First-principles data

With r²SCAN+rVV10, we obtain for initially bare Ge(100), with buckled dimers (p(2×2)), after adsorbing 1.6 F per nm² (1.28 nm² cell) a mean Bader charge (added F bonded to 1 Ge) of -0.72 e and a mean F-Ge bond length (added F bonded to 1 Ge) of 1.755 Å.
With r²SCAN+rVV10, we obtain for the hydroxylated (001) surface of anatase TiO$_{2}$, carrying 4.7 terminal OH per nm², with 1.6 HCl per nm² adsorbed (lateral cell area of 1.28 nm²) a mean Bader charge (added H bonded to 1 O) of 0.62 e and a mean H-O bond length (added H bonded to 1 O) of 0.974 Å.
With r²SCAN+rVV10, we obtain for a rearranged form of amorphous SiO2 with OH, after adsorbing 0.7 HCl per nm² (1.45 nm² cell) (remark: one patch of a glass that a learned potential made) a mean Bader charge (added Cl bonded to 1 H) of -0.42 e and a mean Cl-H bond length (added Cl bonded to 1 H) of 1.317 Å.
Calculations on initially clean m-HfO$_{2}$(001) with 8.5 HCl/nm² adsorbed (rearranged structure) (lateral cell area of 1.05 nm²) with r²SCAN+rVV10 (remark: a rebuilt layer, which a real surface needn't reach) yield a mean Bader charge (added Cl bonded to 1 Hf) of -0.69 e and a mean Cl-Hf bond length (added Cl bonded to 1 Hf) of 2.523 Å.